Relaxed structures from a DFT study of atomic H adsorbed on Si-terminated tetragonal WSi2(112) precovered with 12.9 O per nm²

They can include metastable forms and reference structures, such as a clean host or a free molecule. Learned potentials proposed many of the starting structures, and made any amorphous part.

A slab (HO16Si60W24), relaxed in rev-vdW-DF2 with the first 48 atoms held:
101
Lattice="12.8777 0 0 -3.2607 9.6582 0 0 0 22.5" pbc="T T F"
Si 3.079 3.092 6
Si 9.518 3.092 6
Si -0.154 6.311 6
Si 6.285 6.311 6
Si 3.051 9.531 6
Si 9.49 9.531 6
Si 5.51 2.3 6.67
Si 11.949 2.3 6.67
Si 2.276 5.519 6.67
Si 8.715 5.519 6.67
Si -0.957 8.739 6.67
Si 5.482 8.739 6.67
W 1.479 1.485 7.322
W 7.918 1.485 7.322
W 4.685 4.705 7.322
W 11.124 4.705 7.322
W 1.451 7.924 7.322
W 7.89 7.924 7.322
Si 3.887 0.671 7.973
Si 10.326 0.671 7.973
Si 0.654 3.89 7.973
Si 7.093 3.89 7.973
Si 3.86 7.109 7.973
Si 10.299 7.109 7.973
Si 3.085 3.098 8.643
Si 9.524 3.098 8.643
Si -0.148 6.317 8.643
Si 6.29 6.317 8.643
Si 3.057 9.537 8.643
Si 9.496 9.537 8.643
W 5.493 2.283 9.294
W 11.932 2.283 9.294
W 2.26 5.503 9.294
W 8.699 5.503 9.294
W -0.973 8.722 9.294
W 5.465 8.722 9.294
Si 1.462 1.468 9.946
Si 7.901 1.468 9.946
Si 4.668 4.688 9.946
Si 11.107 4.688 9.946
Si 1.435 7.907 9.946
Si 7.874 7.907 9.946
Si 3.893 0.676 10.616
Si 10.332 0.676 10.616
Si 0.66 3.896 10.616
Si 7.099 3.896 10.616
Si 3.866 7.115 10.616
Si 10.304 7.115 10.616
W 9.524 3.083 11.183
W -0.159 6.324 11.188
W 6.273 6.327 11.224
W 3.064 9.53 11.181
W 9.502 9.536 11.216
W 3.107 3.12 11.253
Si 5.539 2.297 12.013
Si 8.701 5.568 12.023
Si 11.85 2.212 12.072
Si 2.149 5.479 12.061
Si -0.961 8.818 12.054
Si 5.371 8.666 12.159
Si 4.908 4.629 12.496
Si 11.18 4.746 12.536
Si 1.583 7.949 12.542
Si 8.069 1.482 12.551
Si 8.026 7.96 12.601
Si 1.65 1.589 12.663
W 7.246 3.85 13.138
W 10.416 7.118 13.127
W 10.315 0.553 13.237
W 4.052 0.675 13.175
W 0.52 3.867 13.183
W 3.788 6.935 13.26
O 6.036 0.631 14.443
O 9.144 3.871 14.479
O -0.508 7.081 14.555
Si -0.726 2.245 14.691
Si 6.904 5.676 14.741
Si -2.684 8.946 14.736
O 12.334 0.53 14.846
O 3.203 5.841 14.761
O 5.864 6.952 14.812
Si 9.669 5.472 14.928
Si 6.669 2.179 14.983
Si 9.49 2.247 14.977
Si 0.105 8.653 14.953
Si 2.987 8.694 14.975
Si 3.902 2.311 15.103
Si 2.031 4.656 15.057
Si -0.377 5.442 15.072
Si 5.953 8.664 15.21
O 8.234 5.971 15.686
O -1.351 9.223 15.688
O 10.927 2.483 15.82
O 2.914 3.422 15.763
O 1.537 8.418 15.815
O 4.388 8.8 15.845
O 8.074 1.979 15.862
O 5.325 2.542 15.918
O 11.022 5.288 15.873
O 0.92 5.338 16.123
H 6.83 8.694 16.423

A slab (HO16Si60W24), relaxed in rev-vdW-DF2 with the first 48 atoms held:
101
Lattice="12.8777 0 0 -3.2607 9.6582 0 0 0 22.5" pbc="T T F"
Si 3.079 3.092 6
Si 9.518 3.092 6
Si -0.154 6.311 6
Si 6.285 6.311 6
Si 3.051 9.531 6
Si 9.49 9.531 6
Si 5.51 2.3 6.67
Si 11.949 2.3 6.67
Si 2.276 5.519 6.67
Si 8.715 5.519 6.67
Si -0.957 8.739 6.67
Si 5.482 8.739 6.67
W 1.479 1.485 7.322
W 7.918 1.485 7.322
W 4.685 4.705 7.322
W 11.124 4.705 7.322
W 1.451 7.924 7.322
W 7.89 7.924 7.322
Si 3.887 0.671 7.973
Si 10.326 0.671 7.973
Si 0.654 3.89 7.973
Si 7.093 3.89 7.973
Si 3.86 7.109 7.973
Si 10.299 7.109 7.973
Si 3.085 3.098 8.643
Si 9.524 3.098 8.643
Si -0.148 6.317 8.643
Si 6.29 6.317 8.643
Si 3.057 9.537 8.643
Si 9.496 9.537 8.643
W 5.493 2.283 9.294
W 11.932 2.283 9.294
W 2.26 5.503 9.294
W 8.699 5.503 9.294
W -0.973 8.722 9.294
W 5.465 8.722 9.294
Si 1.462 1.468 9.946
Si 7.901 1.468 9.946
Si 4.668 4.688 9.946
Si 11.107 4.688 9.946
Si 1.435 7.907 9.946
Si 7.874 7.907 9.946
Si 3.893 0.676 10.616
Si 10.332 0.676 10.616
Si 0.66 3.896 10.616
Si 7.099 3.896 10.616
Si 3.866 7.115 10.616
Si 10.304 7.115 10.616
W 3.081 3.091 11.224
W 9.512 3.083 11.187
W -0.142 6.318 11.218
W 6.277 6.315 11.195
W 3.058 9.526 11.2
W 9.494 9.538 11.223
Si 5.492 2.328 11.994
Si 8.679 5.557 12.015
Si -0.978 8.801 12.047
Si 11.85 2.236 12.05
Si 2.228 5.435 12.126
Si 5.419 8.672 12.057
Si 8.029 1.486 12.537
Si 4.803 4.7 12.522
Si 11.164 4.753 12.54
Si 1.577 1.593 12.629
Si 1.614 7.954 12.562
Si 7.991 7.964 12.567
W 7.195 3.856 13.132
W 10.364 7.119 13.125
W 10.292 0.581 13.217
W 3.979 0.704 13.182
W 0.501 3.899 13.212
W 3.939 6.97 13.277
O 5.847 0.737 14.493
O 9.066 3.86 14.494
O -0.653 7.117 14.561
Si 12.048 2.277 14.689
Si 6.9 5.657 14.711
O 5.866 6.933 14.706
Si -2.883 8.959 14.666
O 12.132 0.532 14.798
Si 2.462 8.773 14.766
Si 9.619 5.463 14.924
O 3.177 5.979 14.882
Si -0.157 8.723 14.946
Si 9.407 2.235 14.972
Si 6.57 2.258 14.985
O 4.053 8.449 15.047
Si 5.792 8.675 14.962
Si 3.796 2.401 15.084
Si 2.012 4.825 15.083
Si -0.443 5.472 15.085
O 2.793 3.494 15.743
O 8.19 5.97 15.696
O -1.591 9.278 15.67
O 7.973 1.915 15.837
O 10.827 2.494 15.835
O 5.221 2.657 15.903
O 10.96 5.285 15.882
O 1.262 8.468 15.869
O 0.846 5.432 16.14
H 6.178 8.8 16.405

A slab (HO16Si60W24), relaxed in rev-vdW-DF2 with the first 48 atoms held:
101
Lattice="12.8777 0 0 -3.2607 9.6582 0 0 0 22.5" pbc="T T F"
Si 3.079 3.092 6
Si 9.518 3.092 6
Si -0.154 6.311 6
Si 6.285 6.311 6
Si 3.051 9.531 6
Si 9.49 9.531 6
Si 5.51 2.3 6.67
Si 11.949 2.3 6.67
Si 2.276 5.519 6.67
Si 8.715 5.519 6.67
Si -0.957 8.739 6.67
Si 5.482 8.739 6.67
W 1.479 1.485 7.322
W 7.918 1.485 7.322
W 4.685 4.705 7.322
W 11.124 4.705 7.322
W 1.451 7.924 7.322
W 7.89 7.924 7.322
Si 3.887 0.671 7.973
Si 10.326 0.671 7.973
Si 0.654 3.89 7.973
Si 7.093 3.89 7.973
Si 3.86 7.109 7.973
Si 10.299 7.109 7.973
Si 3.085 3.098 8.643
Si 9.524 3.098 8.643
Si -0.148 6.317 8.643
Si 6.29 6.317 8.643
Si 3.057 9.537 8.643
Si 9.496 9.537 8.643
W 5.493 2.283 9.294
W 11.932 2.283 9.294
W 2.26 5.503 9.294
W 8.699 5.503 9.294
W -0.973 8.722 9.294
W 5.465 8.722 9.294
Si 1.462 1.468 9.946
Si 7.901 1.468 9.946
Si 4.668 4.688 9.946
Si 11.107 4.688 9.946
Si 1.435 7.907 9.946
Si 7.874 7.907 9.946
Si 3.893 0.676 10.616
Si 10.332 0.676 10.616
Si 0.66 3.896 10.616
Si 7.099 3.896 10.616
Si 3.866 7.115 10.616
Si 10.304 7.115 10.616
W 3.093 3.114 11.244
W 9.526 3.078 11.191
W -0.155 6.318 11.198
W 6.279 6.327 11.221
W 3.065 9.526 11.187
W 9.496 9.537 11.217
Si 11.86 2.205 12.023
Si 5.51 2.321 12.019
Si 8.694 5.558 12.021
Si -0.958 8.797 12.05
Si 2.146 5.466 12.055
Si 5.381 8.672 12.067
Si 8.045 1.493 12.545
Si 4.868 4.678 12.512
Si 11.173 4.751 12.529
Si 1.629 1.569 12.611
Si 1.573 7.96 12.553
Si 8.015 7.953 12.577
W 7.222 3.858 13.142
W 10.4 7.12 13.132
W 4.027 0.691 13.182
W 10.312 0.566 13.254
W 0.501 3.842 13.253
W 3.813 6.995 13.258
O 5.981 0.638 14.452
O 9.11 3.878 14.494
Si 11.956 2.23 14.579
O -0.535 7.084 14.572
H 0.992 3.017 14.727
Si 6.893 5.679 14.74
Si 5.586 8.628 14.691
Si -2.709 8.97 14.71
O 12.318 0.565 14.826
O 3.15 5.927 14.78
Si 9.645 5.485 14.93
O 5.835 6.944 14.886
Si 6.638 2.184 14.982
Si 9.447 2.263 15.008
Si 0.063 8.668 14.957
Si 2.912 8.697 14.988
Si 3.899 2.357 15.103
Si 2.036 4.739 15.088
Si -0.409 5.453 15.106
O 8.212 5.987 15.691
O -1.392 9.241 15.684
O 10.889 2.514 15.846
O 2.967 3.523 15.757
O 1.482 8.426 15.845
O 4.356 8.847 15.83
O 8.037 1.979 15.873
O 5.315 2.55 15.938
O 10.988 5.301 15.891
O 0.89 5.342 16.155

A slab (HO16Si60W24), relaxed in rev-vdW-DF2 with the first 48 atoms held:
101
Lattice="12.8777 0 0 -3.2607 9.6582 0 0 0 22.5" pbc="T T F"
Si 3.079 3.092 6
Si 9.518 3.092 6
Si -0.154 6.311 6
Si 6.285 6.311 6
Si 3.051 9.531 6
Si 9.49 9.531 6
Si 5.51 2.3 6.67
Si 11.949 2.3 6.67
Si 2.276 5.519 6.67
Si 8.715 5.519 6.67
Si -0.957 8.739 6.67
Si 5.482 8.739 6.67
W 1.479 1.485 7.322
W 7.918 1.485 7.322
W 4.685 4.705 7.322
W 11.124 4.705 7.322
W 1.451 7.924 7.322
W 7.89 7.924 7.322
Si 3.887 0.671 7.973
Si 10.326 0.671 7.973
Si 0.654 3.89 7.973
Si 7.093 3.89 7.973
Si 3.86 7.109 7.973
Si 10.299 7.109 7.973
Si 3.085 3.098 8.643
Si 9.524 3.098 8.643
Si -0.148 6.317 8.643
Si 6.29 6.317 8.643
Si 3.057 9.537 8.643
Si 9.496 9.537 8.643
W 5.493 2.283 9.294
W 11.932 2.283 9.294
W 2.26 5.503 9.294
W 8.699 5.503 9.294
W -0.973 8.722 9.294
W 5.465 8.722 9.294
Si 1.462 1.468 9.946
Si 7.901 1.468 9.946
Si 4.668 4.688 9.946
Si 11.107 4.688 9.946
Si 1.435 7.907 9.946
Si 7.874 7.907 9.946
Si 3.893 0.676 10.616
Si 10.332 0.676 10.616
Si 0.66 3.896 10.616
Si 7.099 3.896 10.616
Si 3.866 7.115 10.616
Si 10.304 7.115 10.616
W 9.516 3.086 11.182
W -0.16 6.33 11.188
W 6.279 6.324 11.224
W 3.069 9.524 11.183
W 9.494 9.532 11.215
W 3.106 3.122 11.253
Si 5.537 2.301 12.016
Si 2.135 5.478 12.041
Si 8.709 5.564 12.02
Si 11.851 2.22 12.102
Si 5.384 8.658 12.111
Si -0.972 8.832 12.052
Si 8.063 1.482 12.544
Si 4.905 4.645 12.499
Si 11.188 4.74 12.546
Si 1.576 7.957 12.546
Si 8.035 7.942 12.594
Si 1.648 1.604 12.692
W 7.249 3.854 13.139
W 10.422 7.113 13.12
W 10.3 0.534 13.23
W 4.047 0.68 13.178
W 0.528 3.859 13.177
W 3.787 6.961 13.273
O 6.016 0.634 14.449
O 9.17 3.868 14.465
O -0.513 7.08 14.545
O 3.187 5.854 14.74
Si 5.656 8.604 14.732
Si -2.719 8.949 14.713
O 12.326 0.545 14.764
Si 6.945 5.659 14.773
Si 9.696 5.46 14.93
O 5.905 6.929 14.944
Si 6.686 2.181 14.983
Si 9.534 2.246 14.97
Si 2.029 4.655 15.047
Si 0.07 8.659 14.952
Si 2.925 8.698 14.983
Si 3.92 2.325 15.106
Si -0.367 5.438 15.059
Si -0.402 2.272 15.187
O 8.273 5.952 15.712
O -1.386 9.219 15.675
O 8.097 1.977 15.839
O 10.926 2.451 15.84
O 2.949 3.454 15.758
O 1.495 8.427 15.838
O 4.375 8.81 15.814
O 5.345 2.548 15.922
O 11.043 5.28 15.877
O 0.928 5.343 16.117
H 0.457 2.216 16.406

A slab (O16Si60W24), relaxed in rev-vdW-DF2 with the first 48 atoms held:
100
Lattice="12.8777 0 0 -3.2607 9.6582 0 0 0 22.5" pbc="T T F"
Si 3.079 3.092 6
Si 9.518 3.092 6
Si -0.154 6.311 6
Si 6.285 6.311 6
Si 3.051 9.531 6
Si 9.49 9.531 6
Si 5.51 2.3 6.67
Si 11.949 2.3 6.67
Si 2.276 5.519 6.67
Si 8.715 5.519 6.67
Si -0.957 8.739 6.67
Si 5.482 8.739 6.67
W 1.479 1.485 7.322
W 7.918 1.485 7.322
W 4.685 4.705 7.322
W 11.124 4.705 7.322
W 1.451 7.924 7.322
W 7.89 7.924 7.322
Si 3.887 0.671 7.973
Si 10.326 0.671 7.973
Si 0.654 3.89 7.973
Si 7.093 3.89 7.973
Si 3.86 7.109 7.973
Si 10.299 7.109 7.973
Si 3.085 3.098 8.643
Si 9.524 3.098 8.643
Si -0.148 6.317 8.643
Si 6.29 6.317 8.643
Si 3.057 9.537 8.643
Si 9.496 9.537 8.643
W 5.493 2.283 9.294
W 11.932 2.283 9.294
W 2.26 5.503 9.294
W 8.699 5.503 9.294
W -0.973 8.722 9.294
W 5.465 8.722 9.294
Si 1.462 1.468 9.946
Si 7.901 1.468 9.946
Si 4.668 4.688 9.946
Si 11.107 4.688 9.946
Si 1.435 7.907 9.946
Si 7.874 7.907 9.946
Si 3.893 0.676 10.616
Si 10.332 0.676 10.616
Si 0.66 3.896 10.616
Si 7.099 3.896 10.616
Si 3.866 7.115 10.616
Si 10.304 7.115 10.616
W 9.522 3.08 11.187
W -0.158 6.325 11.189
W 6.277 6.325 11.225
W 3.068 9.523 11.185
W 9.497 9.536 11.219
W 3.101 3.12 11.251
Si 5.529 2.303 12.017
Si 2.142 5.479 12.034
Si 8.701 5.561 12.021
Si 11.85 2.212 12.07
Si 5.379 8.66 12.094
Si -0.966 8.817 12.052
Si 8.056 1.484 12.545
Si 4.895 4.65 12.499
Si 11.178 4.748 12.535
Si 8.025 7.949 12.585
Si 1.574 7.955 12.552
Si 1.644 1.59 12.662
W 7.239 3.853 13.143
W 10.411 7.117 13.127
W 10.311 0.551 13.249
W 4.041 0.68 13.179
W 0.514 3.868 13.187
W 3.789 6.963 13.282
O 6.002 0.632 14.453
O 9.147 3.865 14.48
O -0.522 7.087 14.558
Si -0.728 2.258 14.703
O 3.18 5.838 14.744
Si 5.619 8.603 14.707
Si -2.709 8.951 14.718
O 12.309 0.535 14.833
Si 6.93 5.664 14.765
Si 9.68 5.465 14.929
O 5.887 6.932 14.936
Si 6.658 2.183 14.984
Si 9.489 2.246 14.992
Si 0.07 8.665 14.957
Si 2.917 8.696 14.992
Si 3.895 2.316 15.107
Si 2.019 4.646 15.057
Si -0.377 5.447 15.073
O 8.256 5.959 15.708
O -1.387 9.233 15.685
O 10.925 2.489 15.834
O 2.913 3.428 15.774
O 1.488 8.429 15.849
O 4.367 8.822 15.822
O 8.064 1.977 15.861
O 5.319 2.548 15.924
O 11.028 5.286 15.878
O 0.918 5.342 16.125
